Computed values

Compound, Symmetry, Case, Theory, Remark, Result
reidite (ZrSiO4), -, "substitutional boron impurity at the silicon site, 1 in 10", DFT-HSE06, doubtful: it includes the strain energy of another functional's geometry, ΔE_sub 5.00 eV
(11-20)-oriented rhombohedral ZrMgO3 surface, "R-3, #148", 8.0 Å film, HISS, -, theoretical min. direct gap 5.943 eV
monoclinic Ga3N2P, "C2, #5", -, DFT-HSE06, -, theoretical bandgap energy 1.96 eV
orthorhombic GaNiCo2Y4, "Pmm2, #25", -, HSEsol, -, theoretical bandgap energy 0.00 eV
Hf4C2SbAs, P-6m2, "(11-20) surface, 8.4 Å film", PET-MAD-S 1.6 (machine-learned potential), -, specific surface energy 2.23 J/m²
orthorhombic La2OSe2, "Cmc21, #36", -, SevenNet-l3i5 (machine-learned potential), doubtful: it relaxed to a cell whose proportions differ from the given one's by over 8%; without LO-TO splitting, highest phonon wavenumber at q = 0 (without LO–TO splitting) 319 cm⁻¹
(100)-oriented monoclinic Ag4AuPd surface, "C2/m, #12", 8.5 Å film, DFT-r2SCAN, -, average nearest-neighbour interatomic distance 2.795 angstrom; slab thickness between the outermost nuclei 6.986 angstrom; shortest interatomic contact 2.778 angstrom
CaIrGa4, Pmma, -, DFT-PBEsol, -, "near-Fermi-level density of states (DOS, window half-width ≈ 0.4 eV) 0.252 states/eV per atom"